1. TaWMo2 [Fm-3m], (110) surface, 6.7 Å film: GGA-PBEsol (remark: doubtful) mean density of states in a window of roughly ±0.2 eV centred on E_F 1.051 states/eV per atom
2. CuO2Sn [#99], isolated sheet, 1 monolayer: LDA (remark: doubtful) mean density of states in a window of roughly ±0.2 eV centred on E_F 0.243 states/eV per atom
3. 1T-chromium ditelluride, isolated sheet, 1 monolayer: revPBE mean density of states in a window of roughly ±0.2 eV centred on E_F 0.580 states/eV per atom, spin polarization near the Fermi level 66.19 %, largest local magnetic moment (spin contribution) 2.684 Bohr magnetons
4. PbSi7 [#160]: LDA mean density of states in a window of roughly ±0.2 eV centred on E_F 0.148 states/eV per atom
5. ordered Ta0.5Nb0.5Al3 (010) [#12], 9.6-Å-thick slab: GGA-PBEsol mean density of states in a window of roughly ±0.2 eV centred on E_F 0.443 states/eV per atom
6. indium monobismuthide, thin film exposing the (100) face, thickness ≈ 12 Å, P substituted for the outermost Bi: WC (remark: doubtful) mean density of states in a window of roughly ±0.2 eV centred on E_F 0.252 states/eV per atom
7. MoFeGa [I4mm]: GGA-PBEsol (remark: doubtful) mean density of states in a window of roughly ±0.2 eV centred on E_F 0.726 states/eV per atom, average band velocity magnitude at E_F 3.027 10⁵ m/s
8. PtSn2Zn (11-20) [#164], 8.8-Å-thick slab: GGA-PBE (remark: doubtful) mean density of states in a window of roughly ±0.2 eV centred on E_F 0.529 states/eV per atom
9. ordered Ta0.5Nb0.5S2 [#10]: RPBE mean density of states in a window of roughly ±0.2 eV centred on E_F 0.508 states/eV per atom
10. InPb4Te5 [I4/mmm], (100) surface, 6.8 Å film: GGA-PBEsol (remark: doubtful) mean density of states in a window of roughly ±0.2 eV centred on E_F 0.290 states/eV per atom
11. ordered NiSi0.5Ge0.5 (010) [#26], 17.3-Å-thick slab: GGA-PBE mean density of states in a window of roughly ±0.2 eV centred on E_F 0.441 states/eV per atom
12. PtSn4-type IrSn4 (110), 8.5-Å-thick slab: GGA-PBE (remark: doubtful) mean density of states in a window of roughly ±0.2 eV centred on E_F 0.481 states/eV per atom
13. titanium monosilicide (010) [#65], 8.3-Å-thick slab: GGA-PBEsol mean density of states in a window of roughly ±0.2 eV centred on E_F 0.850 states/eV per atom
14. CoPd3 (111) [#221], 6.7-Å-thick slab: GGA-PBE mean density of states in a window of roughly ±0.2 eV centred on E_F 1.440 states/eV per atom, spin polarization near the Fermi level -70.74 %, largest local magnetic moment (spin contribution) 2.159 Bohr magnetons
15. columbium carbide, thin film exposing the (001) face, ≈9-Å-thick layer: LDA mean density of states in a window of roughly ±0.2 eV centred on E_F 0.407 states/eV per atom
16. VWGe2Si2 [P4/mmm], (110) surface, 4.6 Å film: GGA-PBEsol mean density of states in a window of roughly ±0.2 eV centred on E_F 0.768 states/eV per atom
17. B11 ZrAg [P4/nmm], (001) surface, 13.1 Å film: r2SCAN+rVV10 mean density of states in a window of roughly ±0.2 eV centred on E_F 0.992 states/eV per atom
18. Co2Cu [#12]: LDA mean density of states in a window of roughly ±0.2 eV centred on E_F 0.895 states/eV per atom, spin polarization near the Fermi level -54.12 %, largest local magnetic moment (spin contribution) 1.400 Bohr magnetons
19. Te [Cmmm]: optB88-vdW mean density of states in a window of roughly ±0.2 eV centred on E_F 0.613 states/eV per atom, average band velocity magnitude at E_F 14.93 10⁵ m/s
20. AgCoSn2 [#31]: GGA-PBE mean density of states in a window of roughly ±0.2 eV centred on E_F 0.424 states/eV per atom
21. gold (001) [#139], 8.6-Å-thick slab: WC+SOC (remark: doubtful) mean density of states in a window of roughly ±0.2 eV centred on E_F 0.342 states/eV per atom
22. CoNi2Si6 (110) [#71], 9.3-Å-thick slab: LDA (remark: doubtful) mean density of states in a window of roughly ±0.2 eV centred on E_F 0.172 states/eV per atom
23. CdIr4 (10-11) [#166], 4.7-Å-thick slab: GGA-PBEsol mean density of states in a window of roughly ±0.2 eV centred on E_F 1.249 states/eV per atom
24. Nb2AsP [Imm2]: SCAN (remark: doubtful) mean density of states in a window of roughly ±0.2 eV centred on E_F 0.156 states/eV per atom, average band velocity magnitude at E_F 3.339 10⁵ m/s